Computed values

Task: estimate the MVS result for the (001) surface of WPt2 (Cmcm) (9.0 Å film).
Answer: work function 5.24 eV